crystal & space group & system & theory & bulk modulus B [GPa] \\
\hline
LaFeGe3 & I4mm & no spin & DFT (r2SCAN) & 101 \\
RhBe$_{4}$Ga & No. 216 & - & DFT-PBE & 161 \\
Sc3CNF2 & P2/m & - & r²SCAN+rVV10 & 78 \\
ferric arsenate & No. 82 & - & r²SCAN+U & 17 \\
Li$_{2}$PtSb & No. 216 & - & DFT (r2SCAN) & 89 \\
Mg$_{2}$Ti$_{2}$C & No. 164 & ISPIN = 1 & DFT (r2SCAN) & 84 \\
Hg$_{2}$SnSe$_{4}$ & No. 31 & - & r²SCAN+rVV10 & 30 \\
Sc2AsSe & P4/mmm & - & DFT (r2SCAN) & 91 \\
Gd$_{2}$CSe & No. 166 & - & DFT (r2SCAN) & 98 \\
Eu$_{6}$Sn$_{2}$NF & No. 225 & - & DFT (r2SCAN) & 48 \\
Ti$_{7}$O$_{9}$ & No. 174 & - & DFT-PBE & 237 \\
La$_{2}$Zr$_{3}$Si$_{4}$ & No. 14 & - & DFT (r2SCAN) & 102 \\
KAuI3 & P21/c & no spin & r²SCAN+rVV10 & 14 \\
Ti$_{2}$Ta$_{2}$VC$_{5}$ & No. 139 & - & DFT (r2SCAN) & 297 \\
U2O3Cl4 & C2/m & - & r²SCAN+rVV10 & 38 \\
LiGa$_{2}$BrCl$_{6}$ & No. 1 & - & r²SCAN+rVV10 & 11 \\